First-principles data

We ran PBEsol on a neutral S vacancy (next to 4 Ni) in Ni₆AgS₈ (R3̄, rhombohedral) (30-atom supercell, elemental reference states) and found that its E_f is 0.79 eV.
We ran LDA on a neutral Pt vacancy (site 4 of 4) in Sc₂HfPt₉ (P4/mmm, tetragonal) (24-atom supercell, elemental reference states) (remark: doubtful: it includes the strain energy of another functional's geometry) and found that its E_f is 2.66 eV.
We ran r²SCAN+SOC on a neutral Cu-on-Te antisite (6-fold site) in CaLaCuTe3 (Cmcm) (36-atom cell, from the pure elements) (remark: doubtful: it includes the strain energy of another functional's geometry) and found that its E_f is 4.07 eV.
We ran PBEsol on a neutral S vacancy in ZrAg₃S₄ (P4̄3m, cubic) (32-atom supercell, elemental reference states) and found that its E_f is 1.25 eV.
We ran rMS-RPBEl on a neutral In vacancy (site 1 of 4) in In₂AlP₂As (P3m1, trigonal) (48-atom supercell, elemental reference states) (remark: doubtful: it includes the strain energy of another functional's geometry) and found that its E_f is 2.89 eV.
When a neutral V vacancy in NbVW (Imma) (36-atom cell, from the pure elements) is calculated with SOGGA11 (remark: doubtful: it includes the strain energy of another functional's geometry), the E_f is 2.59 eV.
We ran HSE06 on a neutral Tl vacancy (9-fold site) in Tl₃FeCl₅ (Fmmm, orthorhombic) (36-atom supercell, elemental reference states) (remark: doubtful: it includes the strain energy of another functional's geometry) and found that its E_f is 2.06 eV.
We ran r2SCAN on a neutral La vacancy (15-fold site) in Mg₃La₄ (P2/m, monoclinic) (supercell of 28 atoms, under magnesium-rich conditions) (remark: doubtful: it includes the strain energy of another functional's geometry) and found that its E_f is 1.44 eV.
When a neutral Ti vacancy in orthorhombic TiNiSi (Pnma, orthorhombic) (24-atom supercell, elemental reference states) is calculated with MACE-MPA-0 (machine-learned potential), the E_f is 3.26 eV.
We ran r2SCAN on a neutral O vacancy in CuAl₂O₄ (Fd3̄m, cubic) (28-atom supercell, elemental reference states) and found that its E_f is 3.58 eV.
When a neutral Si antisite on the Ni site in orthorhombic NiSi (Pnma, orthorhombic) (supercell of 32 atoms, under silicon-rich conditions) is calculated with r2SCAN, the E_f is 2.06 eV.
When a neutral Rh antisite on the Ir site in Mg₃Ir₂RhSn₃ (P6̄2m, hexagonal) (27-atom supercell, elemental reference states) is calculated with r2SCAN, the E_f is -0.26 eV.
We ran PET-MAD-S 1.6 (machine-learned potential) on a neutral Hf vacancy (next to 6 N) in Hf4BN3 (Pm-3m) (32-atom cell, from the pure elements) and found that its E_f is 2.59 eV.
When a neutral Ru-on-Mo antisite (next to 8 Mo) in Mo8Ru (I4/mmm) (27-atom cell, Ru-rich) is calculated with LDA (remark: doubtful: it includes the strain energy of another functional's geometry), the E_f is 0.88 eV.
When a neutral Au antisite on the In site (site 1 of 2) in AuAg₁₅In₄ (P4/mmm, tetragonal) (40-atom supercell, elemental reference states) is calculated with r²SCAN+D4+SOC (remark: doubtful: it includes the strain energy of another functional's geometry), the E_f is -0.03 eV.
When a neutral Y vacancy (next to 3 Pt and 3 Se) in Y8Pt3PSe4 (R-3m) (32-atom cell, from the pure elements) is calculated with HSE06 (remark: doubtful: it includes the strain energy of another functional's geometry), the E_f is 2.08 eV.